Calculated properties

Within PBEsol, a (010) slab of monoclinic InGa3AsSb3 (Cm) (13.8 Å film) (remark: doubtful) is found to have an electronic density of states near the Fermi level (within about 0.2 eV) of 0.402 states/eV per atom.

Within HSE06, the neutral strontium vacancy (VSr) in tetragonal SrRhGeSi2 (I4mm) (25-atom cell, from the pure elements) (remark: doubtful: it includes the strain energy of another functional's geometry) is found to have a formation enthalpy of 3.75 eV.